Computed values

Ca3La2Ag3NbF18 [Pm]
functional: r2SCAN
remark: the magnetic order is undecided
maximum local magnetic moment: 1.01 Bohr magnetons
magnetic polarization J: 0.06 T
lowest energy among non-FM spin configurations, referenced to FM: 0.0 meV per magnetic atom

SrZn2As2 [P-3m1]
functional: an optimally tuned hybrid (PBE-based)
tuned percentage of short-range HF exchange: 25.0 %
spread Ω of the Wannier function used in the optimal tuning: 3.91 Å²

HfTeO$_{5}$ [P2$_{1}$/c]
functional: HSE06
theoretical minimum direct band gap: 4.16 eV
theoretical band gap with SOC: 4.16 eV

BiInO$_{2}$ [Pnma]
functional: r²SCAN+rVV10
bulk modulus K: 129 GPa

arsenopyrite-type RuAsS, neutral S vacancy
functional: r²SCAN+rVV10
ΔM$_{tot}$ per vacancy: 0.00 Bohr magnetons

Ba$_{3}$InRu$_{2}$O$_{9}$ (0001) surface [P6$_{3}$/mmc]
functional: r2SCAN
surface formation energy: 0.97 J/m2

Zr5Sb3N [P63/mcm], (10-10) surface
functional: r2SCAN
surface formation energy: 1.17 J/m2

HfRh$_{3}$B (210) surface [Pm-3m]
functional: r²SCAN+rVV10
electron work function: 4.22 eV

IrSe2 [Pnma]
functional: r2SCAN
degree of elongation of the equilibrium particle shape: 1.33
Wulff shape flatness: 1.19
percentage area of the main crystallographic form in the equilibrium habit: 29 %
average surface energy γ$_{avg}$ of the Wulff particle: 0.809 J/m2
energy of formation of a 5 nm nanocrystal: -0.284 eV/atom
sphericity of the Wulff shape: 0.90

Zr$_{3}$AsTe$_{3}$ [P6$_{3}$/m]
functional: r2SCAN
crystal density: 5.94 g cm⁻³
energy relative to the most stable decomposition products: 5 meV/atom
E$_{coh}$ per atom: 4.97 eV/atom
electronic DOS g(E$_{F}$): 0.54 per eV per atom

Zr$_{5}$RuSb$_{2}$ [I4/mcm]
functional: PBEsol
crystal density: 7.94 g cm⁻³
energy relative to the most stable decomposition products: 67 meV/atom
electronic DOS g(E$_{F}$): 1.24 per eV per atom

UTiC$_{2}$ (10-14) surface [R-3m]
functional: r2SCAN
electron work function: 2.64 eV

Ta$_{4}$CoC$_{2}$ (130) surface [Cmcm]
functional: r2SCAN
remark: on (130), O next to Ta, H to Co and Ta
dissociation barrier of adsorbed H$_{2}$O (r2SCAN): 0.27 eV
E$_{ads}$(dissociated H$_{2}$O, adjacent fragments, r2SCAN): -2.54 eV
transition-state energy E$_{TS}$ for dissociative adsorption of H$_{2}$O (r²SCAN): -0.657 eV

Er$_{2}$SnI$_{2}$ [R-3m]
functional: HSE06
remark: 4f levels left out
theoretical minimum direct band gap: 0.88 eV

Bi24V2O41 [P222], F on O's site
functional: r²SCAN, against HSE06's band edges
dopant donor ionization energy E$_{C}$ − E$_{D}$: 0.94 eV
depth of the defect's deepest level from the nearer band edge: 0.94 eV
energy of the defect's acceptor level (E$_{VBM}$ = 0): 1.86 eV

tetragonal Mo$_{5}$Si$_{3}$ (001) surface
functional: the study of adsorption in BEEF-vdW (on RPBE's structures)
BEEF-vdW ensemble standard deviation of the CO adsorption energy: 0.14 eV

Zr$_{3}$Ni$_{2}$Ge$_{3}$ [Cmcm]
functional: r2SCAN
bulk modulus K: 156 GPa

CsVO$_{3}$ [Pbcm]
functional: HSE06
theoretical band gap E$_{g}$: 4.71 eV
lab value: optical gap 3.4 eV (absorption edge, approximate)

ScCoC$_{2}$ (001) surface [P4/nmm]
functional: r2SCAN
r2SCAN-calculated energy of nondissociative adsorption of NH$_{3}$: -0.82 eV

NbV5C3 [C2/m], (110) surface
functional: r²SCAN+rVV10
surface formation energy: 3.27 J/m2

SmBiS$_{3}$ [Pnma]
functional: r²SCAN+rVV10
crystal density: 6.35 g cm⁻³
energy relative to the most stable decomposition products: 9 meV/atom

Hf5ZrN5 [C2/m], (010) surface
functional: r2SCAN
remark: on (010), nearest to Hf
dissociation barrier of adsorbed H$_{2}$O (r2SCAN): 0.23 eV
transition-state energy E$_{TS}$ for dissociative adsorption of H$_{2}$O (r²SCAN): -0.592 eV

Ti$_{10}$Ge$_{3}$Si$_{3}$ [P-62m]
functional: r2SCAN
crystal density: 5.17 g cm⁻³
energy relative to the most stable decomposition products: 2 meV/atom
E$_{coh}$ per atom: 5.30 eV/atom
electronic DOS g(E$_{F}$): 0.51 per eV per atom

Nb3Rh [Pm-3n]
functional: r2SCAN
magnetization M: 0.00 μB per atom